First-principles data

We ran PBEsol on monoclinic PdPt3Si2Ge2 [Pm] (periodic 1/1 multilayer) and found that its mean distance from Si to its 8 nearest neighbours is 2.640 Å and its mean distance from Ge to its 8 nearest neighbours is 2.646 Å.
We ran SCAN on trigonal InPd2Ni2Au2Ge [P3m1] (periodic 1/1 multilayer) (remark: doubtful) and found that its density of states within about 0.4 eV of the Fermi level is 0.737 states/eV per atom.
When orthorhombic GaCuSeS [I212121] (periodic 3/3 multilayer) is calculated with PBE, the mean distance from S to its 4 nearest neighbours is 2.335 Å.
When trigonal Mo2Hf2CN3 [P3m1] is calculated with PBE, the energy of formation is -0.64 eV per atom.
We ran LDA (VWN) on a free-standing 2D crystal of GeC (bilayer, 180° twist, C on top of C) and found that its theoretical smallest direct gap is 1.764 eV.
We ran PBE on anatase-type ZrO2 and found that its lattice constant a is 4.032 Å, its lattice constant c is 10.77 Å, its density is 4.674 g/cm³, its mean distance to the nearest neighbour is 2.084 Å and its mean distance from Zr to its 6 nearest neighbours is 2.111 Å. As measured, ZrO2 (baddeleyite, P21/c) has a density of 5.7 g/cm³ (specific gravity).
When NiSn [P63/mmc] is calculated with r²SCAN, the energy of formation is -0.21 eV per atom. Experiment gives NiSn (phase not stated) a formation enthalpy of -62.7 kJ/mol (298 K).
We ran PBE on trigonal ordered Sc0.5Ga0.5N [P3m1] and found that its theoretical band gap is 2.24 eV.
We ran HSEsol on a free-standing 2D crystal of GaS (bilayer, 180° twist, S on top of S) and found that its electron affinity is 3.72 eV.
We ran MACE-MPA-0 (machine-learned potential) on trigonal Y2LuLaO6 [P3m1] (periodic 1/1 multilayer) and found that its energy of formation is -3.63 eV per atom.
We ran PBE on monoclinic ordered Hf0.25Ti0.25Zr0.5N [P2/m] (periodic 2/2 multilayer) and found that its mean distance from Hf to its 6 nearest neighbours is 2.253 Å and its mean distance from Ti to its 6 nearest neighbours is 2.219 Å.
We ran MACE-MPA-0 (machine-learned potential) on monoclinic Ni2PtRuSi4 [Pm] and found that its shear modulus (Hill average) is 73.60 GPa, its Young's modulus (Hill average) is 193.9 GPa, its highest zone-centre vibration of the computed cell is 418.4 cm⁻¹, its Poisson's ratio (Hill average) is 0.318, its longitudinal speed of sound in a polycrystal is 5.827 km/s and its transverse speed of sound in a polycrystal is 3.012 km/s.
We ran PBE on orthorhombic ordered WSi0.5Ge0.5 [Pmm2] and found that its lattice constant a is 3.177 Å, its lattice constant b is 3.562 Å, its lattice constant c is 5.519 Å, its density is 12.45 g/cm³, its mean distance to the nearest neighbour is 2.544 Å and its mean distance from W to its 6 nearest neighbours is 2.559 Å.
When a sheet of InGaSTe (two layers, turned 180°, S over Ga) is calculated with r2SCAN+D3(BJ)-ATM, the binding energy of the two layers is 0.209 J/m².
We ran PET-OMAD-S (machine-learned potential) on tetragonal Zn2AuPtY2 [P4mm] (periodic 1/1 multilayer) and found that its volume is 19.1 Å³ per atom.
We ran PBE on orthorhombic Hf2SnZrO8 [Cmmm] (periodic 1/1 multilayer) and found that its density is 7.517 g/cm³, its mean distance to the nearest neighbour is 2.097 Å, its lattice constant a is 6.869 Å, its lattice constant b is 6.899 Å, its lattice constant c is 6.479 Å and its mean distance from Sn to its 6 nearest neighbours is 2.101 Å.
When monoclinic ordered Al0.5Ga0.5P0.75As0.25 [Pm] (periodic 2/2 multilayer) is calculated with PBE, the hole mass (harmonic mean over directions) is 0.236 m_e.
We ran PBE on perovskite AlTi3C and found that its density of states within about 0.4 eV of the Fermi level is 0.649 states/eV per atom.
When a free-standing 2D crystal of CdF2 is calculated with HSE06, the electron affinity is 4.48 eV.
We ran PET-OMat-S (machine-learned potential) on orthorhombic PtNiCo2Si4 [Pmm2] (periodic 2/2 multilayer) and found that its energy of formation is -0.46 eV per atom.
When a free-standing 2D crystal of TaS2 (two stacked monolayers, same orientation, sulfur over hollow sites) is calculated with PBE+D3(BJ), the lattice constant a is 3.306 Å, the mean distance to the nearest neighbour is 2.469 Å, the height between the outermost atoms is 9.113 Å and the spacing of the two layers' centres is 5.975 Å.
When CoPtPdNi [Pmmm] is calculated with PBE, the theoretical band gap is 0.00 eV.
When a sheet of MoSTe (two layers, parallel, Te over S) is calculated with PBE+D3(BJ), the lattice constant a is 3.318 Å, the mean distance to the nearest neighbour is 2.515 Å, the height between the outermost atoms is 10.45 Å and the spacing of the two layers' centres is 7.061 Å.
We ran LDA on a free-standing 2D crystal of NbSe2 (bilayer, 180° twist, Se on top of Se) and found that its work function is 5.82 eV.
We ran PBEsol on hexagonal SnTaS2 [P63/mmc] and found that its density of states within about 0.4 eV of the Fermi level is 0.294 states/eV per atom.
We ran PBE on tetragonal Ni4GaGeAl2 [P4/mmm] (periodic 1/1 multilayer) and found that its density is 7.275 g/cm³, its mean distance to the nearest neighbour is 2.511 Å, its lattice constant a is 4.080 Å, its lattice constant c is 5.911 Å, its mean distance from Ga to its 8 nearest neighbours is 2.535 Å and its mean distance from Ge to its 8 nearest neighbours is 2.503 Å.
We ran PET-OMAD-S (machine-learned potential) on orthorhombic Ga2Al2Ba [Fmmm] (periodic 3/3 multilayer) and found that its bulk modulus is 49 GPa.
We ran PBE on monoclinic ordered In0.5Al0.5As0.75Sb0.25 [C2] (remark: doubtful: it includes the strain energy of another functional's geometry) and found that its energy of formation is -0.30 eV per atom.
When orthorhombic Ni2Pd2CoMnFe2 [Pmmm] (periodic 1/1 multilayer) is calculated with LDA, the density of states within about 0.4 eV of the Fermi level is 1.115 states/eV per atom, the spin polarisation near the Fermi level is -13.57 % and the largest spin moment on one atom is 2.712 μB.
We ran revPBE on cubic TiBaO3 [Pm-3m] (remark: doubtful) and found that its hole mass (harmonic mean over directions) is 1.143 m_e.
When Hf3Zr3C2N2 [R32] (1 + 1 superlattice) is calculated with PBE, the density of states within about 0.4 eV of the Fermi level is 0.577 states/eV per atom.
We ran PET-MAD-S 1.6 (machine-learned potential) on ZnCdHg4S2Te4 [P3m1] (1 + 1 superlattice) and found that its shear modulus (Hill average) is 12.20 GPa, its Young's modulus (Hill average) is 33.50 GPa, its elastic constant C11 is 58.69 GPa, its elastic constant C12 is 36.20 GPa, its elastic constant C13 is 32.27 GPa and its elastic constant C33 is 80.41 GPa.